We ran DFT-PBEsol on the band of the bend of OH bonded to Si (mixed with the motion of the slab's own bonds; one mode per cell) at the reacting site after the step O-SiMe3* + SiH2Cl2 → O-SiH2Cl* + SiMe3Cl (earlier: SiMe3(NMe2) binds at O-H and loses NMe2 as HNMe2) on Q³ α-cristobalite SiO2(101) surface (4.9 SiOH nm⁻²) (slab model with a cell area of 1.6 nm²) (remark: such values missed their lab check in r2SCAN+rVV10; the product may have lower forms; less sure, as it couples to atoms that were held) and found that its harmonic wavenumber is 830 cm-1.
We ran rev-vdW-DF2 on the band of the Ga-O stretch of O bonded to Ga and Si (mixed with the Si-O stretch of O bonded to Ga and Si; one mode per cell) at the reacting site after the step O-H* + SiMe3(NMe2) → O-SiMe3* + HNMe2 on GaAs(110) surface with each top-layer Ga capped by one OH and each top-layer As by one H (slab model with a cell area of 1.4 nm²) (remark: the product may have lower forms) and found that its harmonic wavenumber is 475 cm-1.
When hydrogen at an interstitial site complexed with a carbon-on-oxygen substitution in polar orthorhombic HfO2 (space group #29) (charge +3, at a 3-fold site of O, C1 symmetry, local vibrational mode: the 2nd highest of 5, a bend or wag of H across its bond to C) is calculated with RPBE at r2SCAN's lattice, the harmonic wavenumber is 1318 cm-1.
We ran r2SCAN+rVV10 on the band of the O-H stretch of OH bonded to three Ti (3 modes per cell) at the reacting site before the step O-H* + MoO2Cl2 → O-MoO2Cl* + HCl on TiN(111) surface with a complete O layer in place of the next N layer and H on a third of the O atoms (slab model with a cell area of 0.9 nm²) (remark: such values missed their lab check in r2SCAN+rVV10; an idealized termination) and found that its harmonic wavenumber (intensity-weighted mean) is 3779 cm-1, its anharmonic wavenumber (Morse estimate) is 3586 cm-1 and its harmonic wavenumber with D in place of H is 2751 cm-1.
When the band of the Si-N stretch of NH2 bonded to Si (mixed with the motion of the slab's own bonds; one mode per cell) at the reacting site before the step N-H* + SiCl4 → N-SiCl3* + HCl on β-Si3N4(0001) with 6.0 NH2/nm² and 6.0 NH/nm² (slab model with a cell area of 1.5 nm²) is calculated with rev-vdW-DF2 (remark: such values missed their lab check in r2SCAN+rVV10), the harmonic wavenumber is 815 cm-1.
When the band of the symmetric Ru-C stretch of CH bonded to two C and Ru (one mode per cell) at the reacting site after the step O-H* + Ru(EtCp)2 → O-Ru(EtCp)* + EtCpH on hydroxylated α-Al2O3(0001) surface with 15.3 bridging OH groups per nm² (slab model with a cell area of 1.4 nm²) is calculated with rev-vdW-DF2 (remark: such values missed their lab check in r2SCAN+rVV10; the product may have lower forms; less sure, as it couples to atoms that were held), the harmonic wavenumber is 426 cm-1.
When the band of the rock of CH3 bonded to N (the 2nd highest in wavenumber of 3 such; one mode per cell) at the reacting site before the step NMe2* → MeN=CH2* + H* (earlier: NMe2 is adsorbed alone) on bare Ru(0001) (1.0 nm² cell) is calculated with DFT-PBEsol (remark: such values missed their lab check in r2SCAN+rVV10), the harmonic wavenumber is 1058 cm-1.
We ran PBEsol at r2SCAN's lattice on Be on In's site next to Mg on In's site in zinc-blende InP (space group F-43m) (charge 0, Cs symmetry, local vibrational mode: the 2nd highest of 11 found about its light atoms) (remark: the defect has a further local mode, which wasn't calculated; further local modes may be missing) and found that its harmonic wavenumber (64-site cell, one k-point) is 534 cm-1.
When the band of the N-C stretch of CH2 bonded to C and N (mixed with the N-C stretch of CH3 bonded to N; 3 modes per cell) at the reacting site after the step Si-H* + Hf(NEtMe)4 → Si-Hf(NEtMe)3* + HNEtMe on (111) face of silicon with one hydrogen atom chemisorbed on each outermost atom (slab model with a cell area of 1.2 nm²) is calculated with rev-vdW-DF2 (remark: the product may have lower forms), the harmonic wavenumber (intensity-weighted mean) is 1146 cm-1.
We ran RPBE at r2SCAN's lattice on S on N's site next to interstitial N in wurtzite AlN (space group P63mc) (charge 0, Cs symmetry, local vibrational mode: the 2nd highest of 2) (remark: may lie within the host's longitudinal optical band) and found that its harmonic wavenumber (72-site cell, one k-point) is 912 cm-1.
When the band of the symmetric Zn-O stretch of O bonded to Al and two Zn (one mode per cell) at the reacting site after the step AlMe2* → AlMe* + Me* (earlier: AlMe3 monomer dissociates at its bond to Me) on bare amorphous InGaZnO4 (1.2 nm² cell) is calculated with rev-vdW-DF2 (remark: such values missed their lab check in r2SCAN+rVV10; one small patch, and a learned potential made the glass; the product may have lower forms; less sure, as it couples to atoms that were held), the harmonic wavenumber is 372 cm-1.
We ran r2SCAN+rVV10 on a gain peak (mostly the umbrella of CH3 bonded to Si) in the infrared difference spectrum (after less before, reacting groups only, field normal to the surface, 20 cm-1 line width) of the step SiHMe3 → SiMe3* + H* on adsorbate-free Mo(110) (slab model with a cell area of 1.1 nm²) (remark: such values missed their lab check in r2SCAN+rVV10; the product may have lower forms) and found that its harmonic wavenumber is 1245 cm-1.